Calculated properties

At the r²SCAN+rVV10 level, one Al atom on free-standing monolayer h-BN with a six-atom hole (one ring) (where it lands) shows a Bader charge of Al of 1.64 e, a Hirshfeld moment of Al of 0.20 μB, a net spin moment of 1 μB, a shortest Al-N distance of 1.82 Å and a shortest Al-B distance of 2.22 Å.

At the PBEsol ΔSCF on r²SCAN+rVV10 geometries level, an F atom (bonded to C; one of 2 alike) of intact adsorbed CHF3 on amorphous HfO2 with 6.7 OH groups/nm² (coverage 0.84 × 10¹⁴ cm⁻²) (remark: not checked against measurements; one small patch, and a learned potential made the glass) shows a core-level F 1s binding-energy shift (relative to F bonded to C in gaseous CHF3) of -1.30 eV.

At the RPBE on rescaled rev-vdW-DF2 geometries level, the Si-terminated CoSi2(111) slab with Nb substituted at one Si site 1.5 Å below the surface (remark: the same calculation in rev-vdW-DF2 missed its lab check on pure metals; the thin clean slab is slightly more stable with its upper planes slid) shows a substitution energy (Nb taken from solid Nb, Si returned to solid Si) of 0.48 eV and a segregation energy (from the like site 6.1 Å deep, negative if this site is favored) of 0.06 eV.

At the ωB97X-D3(BJ) level, gaseous InF2 (name: indium difluoride) shows a zero-point energy of 0.079 eV.